crystal  system  theory  remark  result
a-Si3N4 with an areal density of 4.3 per nm² for NH2 and 4.3 per nm² for NH  full inhibitor layer of pyrrole (bound by pyrrole → C4H4N* + H*, opening a bond of the surface), grafting density 1.7 molecules/nm², 1.16 nm² simulation cell  r2SCAN+rVV10  one more molecule would fit; one patch of a glass that a learned potential made; sensitive to the site; the slab has a lower form; this layer may not form  highest occupied level of the slab (relative to vacuum) -5.11 eV; lowest unoccupied level of the slab (relative to vacuum) -0.96 eV
geminal-silanol-terminated α-quartz SiO2(0001) (9.7 OH nm⁻²)  etch step (*O)2SiF2 + CF2(g) → (*O)SiF2-CF2-*O (CF2 inserting into the Si-O back bond), in-plane cell area of 1.44 nm²  r2SCAN+rVV10  -  highest occupied level of the slab (before the step, relative to vacuum) -8.17 eV; lowest unoccupied level of the slab (before the step, relative to vacuum) -1.95 eV; change in the cell's outward dipole (at the transition state, from the surface before the step) 0.06 e Å
monolayer MoS2 with 5.7 S per nm² replaced by Cl  cell area 1.40 nm²  r2SCAN+rVV10  a rebuilt layer, which a real surface needn't reach  highest occupied level of the slab (relative to vacuum) -5.35 eV; lowest unoccupied level of the slab (relative to vacuum) -5.05 eV
(110) surface of germanium with every outermost atom terminated by a single hydrogen atom  etch step (*Ge)(*GeH)2GeH + HF(g) → (*Ge)(*GeH)GeHF + *GeH2 (HF breaking the Ge-Ge chain bond), in-plane cell area of 1.36 nm²  r2SCAN+rVV10  its k-points omit Γ, so the gap may be too wide  highest occupied level of the slab (before the step, relative to vacuum) -4.97 eV; lowest unoccupied level of the slab (before the step, relative to vacuum) -2.84 eV
Cl-substituted m-ZrO2(-111), initially bare, with 1.5 O per nm² removed and 2 Cl added for each  cell area 1.33 nm²  r2SCAN+rVV10  -  highest occupied level of the slab (relative to vacuum) -7.39 eV; lowest unoccupied level of the slab (relative to vacuum) -3.43 eV
clean (100) facet of MgO  etch step CH2F2(g) → CH2F (on 1 Mg and 1 O) + F (on 1 Mg) (CH2F2 breaking its C-F bond), in-plane cell area of 1.41 nm²  r2SCAN+rVV10  -  highest occupied level of the slab (before the step, relative to vacuum) -5.46 eV; lowest unoccupied level of the slab (before the step, relative to vacuum) -1.39 eV; change in the cell's outward dipole (at the transition state, from the surface before the step) -0.03 e Å
amorphous Si2N2O with 1.7 NH2, 3.4 OH and 3.4 NH per nm²  etch step (*NH)2(*O)Si(OH) + HF(g) → (*NH)2(*O)SiF + H2O(g) (HF replacing OH, with a neighbouring group of the surface as the proton's relay), at the Si that starts bonded to O at 1.62, O at 1.66, N at 1.70 and N at 1.73 Å, whose 1.62 Å bond breaks, 1.18 nm² cell  r2SCAN+rVV10  one patch of a glass that a learned potential made; one site of one small amorphous model; the surface is metastable, as it has a lower form  highest occupied level of the slab (before the step, relative to vacuum) -5.58 eV; lowest unoccupied level of the slab (before the step, relative to vacuum) -1.14 eV
(2×1)-reconstructed Si(100) surface with each dimer atom capped by a single H  etch step (*Si)2(*SiH)CF + HF(g) → (*Si)2CHF + *SiHF (HF breaking the C-Si dimer bond; C in place of the reacting Si atom), in-plane cell area of 1.18 nm²  r2SCAN+rVV10  its k-points omit Γ, so the gap may be too wide  highest occupied level of the slab (before the step, relative to vacuum) -5.44 eV; lowest unoccupied level of the slab (before the step, relative to vacuum) -3.82 eV
bare bixbyite In2O3(111)  etch step HCl(g) → Cl (on 2 In) + H (on 1 O) (HCl splitting its H-Cl bond, starting over In and O), 1.78 nm² cell  r2SCAN+rVV10  -  highest occupied level of the slab (before the step, relative to vacuum) -6.52 eV; lowest unoccupied level of the slab (before the step, relative to vacuum) -5.13 eV; change in the cell's outward dipole (with the products adsorbed, from the surface before the step) 0.03 e Å
OH-terminated amorphous Al2O3 (7.2 OH nm⁻²)  full inhibitor layer of benzotriazole (bound by benzotriazole + OH* → C6H4N3* + H2O), grafting density 3.6 molecules/nm², 1.11 nm² simulation cell  r2SCAN+rVV10  one patch of a glass that a learned potential made; the slab has a lower form  highest occupied level of the slab (relative to vacuum) -5.61 eV; lowest unoccupied level of the slab (relative to vacuum) -2.43 eV
(11-20)-oriented 4H-SiC with its surface capped by H atoms  neutral Ge atom on Si's site, simulation cell of area 1.07 nm²  r2SCAN+rVV10  its k-points omit Γ, so the gap may be too wide  highest occupied level of the slab (with Ge in the top atomic layer, relative to vacuum) -5.42 eV; lowest unoccupied level of the slab (with Ge in the top atomic layer, relative to vacuum) -1.88 eV; highest occupied level of the slab (with Ge in the second atomic layer, relative to vacuum) -5.44 eV; lowest unoccupied level of the slab (with Ge in the second atomic layer, relative to vacuum) -1.90 eV
FeCl2(10-14) surface  cell area 1.50 nm²  HSE06-D3(BJ)//r2SCAN+rVV10  -  highest occupied level of the slab (relative to vacuum) -7.01 eV; lowest unoccupied level of the slab (relative to vacuum) -3.72 eV
H-terminated Si0.5Ge0.5(100)-(2×1) with one H per dimer atom  etch step (*Ge)2(*SiH)GeH + Br(g) → (*Ge)2(*SiH)Ge• + HBr(g) (Br• taking H), in-plane cell area of 1.22 nm²  r2SCAN+rVV10  its k-points omit Γ, so the gap may be too wide; one random arrangement of the alloy  highest occupied level of the slab (before the step, relative to vacuum) -5.06 eV; lowest unoccupied level of the slab (before the step, relative to vacuum) -3.38 eV; highest occupied level of the slab (after the step, with any gaseous product gone, relative to vacuum) -4.98 eV; lowest unoccupied level of the slab (after the step, with any gaseous product gone, relative to vacuum) -4.09 eV
GaN(10-10) with all top-layer Ga and N atoms singly terminated by OH and H, respectively  etch step *Ga + *OH + HCl(g) → *Ga-Cl + H2O(g) (HCl turning OH into H2O), in-plane cell area of 0.99 nm²  r2SCAN+rVV10  -  highest occupied level of the slab (before the step, relative to vacuum) -6.52 eV; lowest unoccupied level of the slab (before the step, relative to vacuum) -3.64 eV; highest occupied level of the slab (after the step, with any gaseous product gone, relative to vacuum) -6.80 eV; lowest unoccupied level of the slab (after the step, with any gaseous product gone, relative to vacuum) -3.91 eV
amorphous HfO2 with 6.7 OH per nm²  full inhibitor layer of chlorotrimethylsilane (bound by SiMe3Cl + H* → SiC3H9* + HCl), 1.19 nm² cell, 2.5 molecules per nm²  r2SCAN+rVV10  one patch of a glass that a learned potential made  highest occupied level of the slab (relative to vacuum) -5.54 eV; lowest unoccupied level of the slab (relative to vacuum) -1.17 eV
hydroxyl-terminated anatase-phase TiO2(001) carrying 4.7 singly coordinated OH groups per nm², after 3.1 OH groups per nm² were each replaced by one F  cell area 1.28 nm²  r2SCAN+rVV10  a rebuilt layer, which a real surface needn't reach  highest occupied level of the slab (relative to vacuum) -8.63 eV; lowest unoccupied level of the slab (relative to vacuum) -5.81 eV
clean CuO(111) slab  cell area 1.39 nm²  HSE06-D3(BJ)//r2SCAN+rVV10  a lower magnetic state may exist; r2SCAN+rVV10 distorts this crystal's cell  highest occupied level of the slab (relative to vacuum) -6.24 eV; lowest unoccupied level of the slab (relative to vacuum) -4.11 eV
bare Cr2O3(01-12)  1.32 nm² cell  r2SCAN+rVV10  -  highest occupied level of the slab (relative to vacuum) -5.16 eV; lowest unoccupied level of the slab (relative to vacuum) -3.45 eV
bare (10-10) surface of wurtzite ZnO  etch step CHF3(g) → CHF2 (on 1 O) + F (on 2 Zn) (CHF3 breaking its C-F bond), in-plane cell area of 1.34 nm²  r2SCAN+rVV10  -  highest occupied level of the slab (before the step, relative to vacuum) -5.91 eV; lowest unoccupied level of the slab (before the step, relative to vacuum) -4.68 eV; change in the cell's outward dipole (at the transition state, from the surface before the step) 0.19 e Å
H-saturated Si(001)-(2×1) with in-plane strain ε_xx = ε_yy = −1.5%  neutral Sn atom on Si's site, simulation cell of area 2.29 nm²  r2SCAN+rVV10  its k-points omit Γ, so the gap may be too wide  highest occupied level of the slab (with Sn in the fourth atomic layer (between the dimer rows), relative to vacuum) -4.98 eV; lowest unoccupied level of the slab (with Sn in the fourth atomic layer (between the dimer rows), relative to vacuum) -3.70 eV; highest occupied level of the slab (with Sn in the fourth atomic layer (under a dimer row), relative to vacuum) -5.00 eV; lowest unoccupied level of the slab (with Sn in the fourth atomic layer (under a dimer row), relative to vacuum) -3.72 eV
clean (10-10) facet of AlN  etch step *AlCl2 + HCl(g) → *AlCl2-Cl + H (on 1 N) (HCl splitting its H-Cl bond; once the site has reacted with 2 HCl), in-plane cell area of 0.93 nm²  r2SCAN+rVV10  the reference surface relaxed to a lower form; the site starts with other ligands than the equation's  highest occupied level of the slab (before the step, relative to vacuum) -6.80 eV; lowest unoccupied level of the slab (before the step, relative to vacuum) -3.59 eV
initially bare GaAs(110), after adsorbing 13.3 Cl per nm²  1.35 nm² cell  r2SCAN+rVV10  a rebuilt layer, which a real surface needn't reach; this method missed its lab check on level shifts  highest occupied level of the slab (relative to vacuum) -7.19 eV; lowest unoccupied level of the slab (relative to vacuum) -5.90 eV
clean Si(001)-2×1, strained by +1.5% in its plane  neutral C atom on Si's site, 2.44 nm² cell  r2SCAN+rVV10  its k-points omit Γ, so the gap may be too wide  highest occupied level of the slab (with C in the sixth atomic layer, relative to vacuum) -5.25 eV; lowest unoccupied level of the slab (with C in the sixth atomic layer, relative to vacuum) -4.85 eV; highest occupied level of the slab (with C in the ninth atomic layer, relative to vacuum) -5.26 eV; lowest unoccupied level of the slab (with C in the ninth atomic layer, relative to vacuum) -4.85 eV